| Compound | System | Method | Remark | Result |
|---|---|---|---|---|
| amorphous In-Ga-Zn-O (In:Ga:Zn = 1:3:2) | O atom (bonded to 1 In and 2 Ga at 1.85 to 2.22 Å), quenched structure 7, no defects | r2SCAN with semicore states | such values missed their lab check; a learned potential made the glass | ¹⁷O C_Q 3.05 MHz |
| amorphous InGaZnO4 of low density (5.24 g/cm³) | O atom (bonded to 2 Ga and 1 Zn; 2.83 Å from the defect) at an O vacancy holding one H (charge +1; as H on metal; the missing O was bonded to 1 Ga and 2 Zn; nearest metals Ga at 1.9 Å, Zn at 2.1 Å, Zn at 2.2 Å, Zn at 3.0 Å and Ga at 3.0 Å) | r2SCAN | such values missed their lab check; a learned potential made the glass; includes a lasting rearrangement of the glass | ¹⁷O C_Q 5.69 MHz; asymmetry parameter of the nuclear quadrupole interaction 0.64 |
| amorphous In-Ga-Zn-O (In:Ga:Zn = 1:3:6) | O atom (bonded to 1 Ga and 2 Zn at 1.82 to 1.92 Å), quenched structure 1, no defects | r2SCAN | such values missed their lab check; a learned potential made the glass | ¹⁷O C_Q 5.78 MHz; asymmetry parameter of the nuclear quadrupole interaction 0.40 |
| In-Ga-O in the amorphous phase (In:Ga at. ratio 1:1) | O atom (bonded to 2 In and 1 Ga; 2.58 Å from the defect) at interstitial H (charge +1; as a hydroxyl; nearest metals Ga at 2.4 Å, Ga at 2.5 Å, In at 2.5 Å, In at 2.6 Å and Ga at 3.1 Å) | r2SCAN | such values missed their lab check; a learned potential made the glass | ¹⁷O C_Q 5.02 MHz; asymmetry parameter of the nuclear quadrupole interaction 0.17 |
| amorphous In-Ga-Zn-O (In:Ga:Zn = 1:1:2) | O atom (bonded to 1 In and 2 Zn; 3.58 Å from the defect) at an O vacancy (charge 0; the missing O was bonded to 2 Ga and 1 Zn; nearest metals Ga at 1.6 Å, Ga at 1.6 Å, Zn at 2.4 Å, Zn at 3.2 Å and Zn at 3.6 Å) | LAK on r2SCAN geometries | such values missed their lab check; a learned potential made the glass | ¹⁷O C_Q 3.38 MHz |
| amorphous In-Ga-Zn-O (In:Ga:Zn = 2:1:2) | O atom (bonded to 2 In and 2 Zn; 3.51 Å from the defect) at an O vacancy holding one H (charge +1; as H on metal; the missing O was bonded to 2 In and 2 Zn; nearest metals Zn at 1.8 Å, Zn at 1.9 Å, In at 2.2 Å, In at 2.6 Å and Ga at 3.4 Å) | LAK on r2SCAN geometries | such values missed their lab check; a learned potential made the glass | ¹⁷O C_Q -1.03 MHz |
| amorphous In-Ga-Zn oxide (In:Ga:Zn = 1:4:1) | O atom (bonded to 1 Ga and 2 Zn; 2.63 Å from the defect) at an O vacancy holding one H (charge -1; as H on metal; the missing O was bonded to 1 In and 2 Ga; nearest metals Ga at 1.5 Å, In at 1.6 Å, Ga at 2.3 Å, Ga at 3.3 Å and Zn at 3.6 Å) | HSE06 on r2SCAN geometries | such values missed their lab check; a learned potential made the glass; metals trap two of the electrons, and in HSE06 such forms are almost never as stable as charge +1 | ¹⁷O C_Q 6.01 MHz |
| amorphous Ga-Zn oxide (Ga:Zn = 1:5) | O atom (bonded to 4 Zn; 2.91 Å from the defect) at an O vacancy holding two H (charge +2; as one H on metal and a hydroxyl; the missing O was bonded to 4 Zn; nearest metals Zn at 2.1 Å, Zn at 2.2 Å, Zn at 2.3 Å, Zn at 2.8 Å and Zn at 3.7 Å) | HSE06 on r2SCAN geometries | such values missed their lab check; a learned potential made the glass | ¹⁷O C_Q 3.35 MHz |
| amorphous In-Ga-Zn-O (In:Ga:Zn = 2:1:1) | O atom (bonded to 2 In and 1 Zn; 3.06 Å from the defect) at an O vacancy holding one H (charge -1; as H on metal; the missing O was bonded to 3 In and 1 Zn; nearest metals Ga at 1.6 Å, In at 1.7 Å, In at 2.4 Å, Zn at 3.0 Å and In at 3.6 Å) | r2SCAN | such values missed their lab check; a learned potential made the glass; metals trap two of the electrons, and in HSE06 such forms are almost never as stable as charge +1 | ¹⁷O C_Q 4.16 MHz; asymmetry parameter of the nuclear quadrupole interaction 0.52 |
| amorphous In-Ga-Zn oxide (In:Ga:Zn = 5:1:3) | O atom (of a hydroxyl; neighbours In at 2.18 Å (which has 6 O), In at 2.20 Å (5 O), Zn at 2.33 Å (5 O); H at 0.983 Å; 0.98 Å from the defect) at interstitial H (charge +1; as a hydroxyl; nearest metals In at 2.5 Å, In at 2.7 Å, Zn at 2.8 Å, In at 2.9 Å and In at 3.0 Å) | HSE06 on r2SCAN geometries | such values missed their lab check; a learned potential made the glass | ¹⁷O C_Q -5.04 MHz; asymmetry parameter of the nuclear quadrupole interaction 0.78 |
| amorphous In-Ga-Zn-O (In:Ga:Zn = 2:2:1) | O atom (bonded to 1 In and 2 Ga; 3.34 Å from the defect) at interstitial H (charge -1; as a hydroxyl; nearest metals Ga at 2.3 Å, Ga at 2.8 Å, In at 2.9 Å, Zn at 2.9 Å and In at 3.3 Å) | LAK on r2SCAN geometries | such values missed their lab check; a learned potential made the glass; metals trap two of the electrons, and in HSE06 such forms are almost never as stable as charge +1; includes a lasting rearrangement of the glass | ¹⁷O C_Q 4.74 MHz |
| amorphous In-Ga-Zn oxide (In:Ga:Zn = 3:1:2) | O atom (neighbours Ga at 1.82 Å (which has 4 O), Zn at 1.93 Å (4 O), Zn at 1.97 Å (4 O); 3.84 Å from the defect) at an O vacancy holding one H (charge -1; as H on metal; the missing O was bonded to 2 In and 1 Ga; nearest metals Ga at 1.8 Å, In at 2.2 Å, In at 2.4 Å, Ga at 3.4 Å and Zn at 3.5 Å) | r2SCAN | such values missed their lab check; a learned potential made the glass; it may ionize in a larger cell; metals trap two of the electrons, and in HSE06 such forms are almost never as stable as charge +1 | ¹⁷O C_Q 4.73 MHz; asymmetry parameter of the nuclear quadrupole interaction 0.62 |